Within r2SCAN, Zn₂HgAsI₃ (Pmm2) is found to have an electronic permittivity by r2SCAN of 6.09.

SrSiTeO₆ (P312) was studied in r2SCAN, where its electronic permittivity by r2SCAN equals 3.12.

In the lab, CaCO3 (calcite, R-3c) shows an electronic permittivity of 2.182 (along c, extrapolated from visible refractive index, refractive index dispersion). CaCO3 (Cc) was studied in r2SCAN, where its electronic permittivity by r2SCAN equals 2.61.

Within r2SCAN, AlHF₂ (C2/c) is found to have an electronic permittivity by r2SCAN of 2.22.